PBr2 (P-1) | r2SCAN+D3(BJ) | electron effective mass m* 1.07 m0